DFT results

[DD-RSH-CAM] orthorhombic Sb2Se3 [Pnma], Sc on Sb's site, on the 4c site with 5 Se neighbours at a mean 2.84 Å: distance from the Sc atom to its nearest neighbour, Se (charge +2) = 2.67 Å, displacement of the Sc atom from the lattice site (charge +2) = 0.77 Å, distance from the Sc atom to its nearest neighbour, Se (charge 0) = 2.54 Å, displacement of the Sc atom from the lattice site (charge 0) = 0.27 Å